Computed values

When the reaction OH* + aniline → NHPh* + H2O on methylated amorphous SiO2 (a model of SiOCH), with 2.8 Si-CH3 and 1.4 OH per nm² (1.45 nm² cell, gas at 10 Pa) is calculated with transition-state theory on ωB97M-V//r2SCAN+rVV10 (remark: r2SCAN+rVV10 missed its lab check on sticking probabilities; one patch of a glass that a learned potential made; the slab may have a lower form; with estimated vibrations), the log10 of the net turnover frequency in s⁻¹ at 150 °C, neglecting competing reactions is -11.2, the log10 of the net turnover frequency in s⁻¹ at 250 °C, neglecting competing reactions is -9.4, the log10 of the net turnover frequency in s⁻¹ at 350 °C, neglecting competing reactions is -8.1 and the log10 of the net turnover frequency in s⁻¹ at 450 °C, neglecting competing reactions is -7.2.